Crystal; Symmetry; Theory; Result; expt.
Ca6MoO8; Fm-3m; r2SCAN+rVV10; "density 3.67 g/cm³; energy above competing phases 43 meV/atom; cohesive energy 5.85 eV/atom"; -
B3N6NaSr4; Im-3m, no. 229; r2SCAN; "density 3.80 g/cm³; energy above competing phases -60 meV/atom; cohesive energy 5.22 eV/atom"; density 3.754 g/cm³ (cubic, calculated from X-ray cell)
CaMnSe2; R-3m, no. 166; r2SCAN+rVV10; "density 4.63 g/cm³; energy above competing phases 54 meV/atom; cohesive energy 4.35 eV/atom"; -
AlFe4Ge; P3m1, no. 156; r2SCAN; "density 7.28 g/cm³; energy above competing phases 100 meV/atom; cohesive energy 4.40 eV/atom; states at Fermi level 0.84 per eV per atom"; -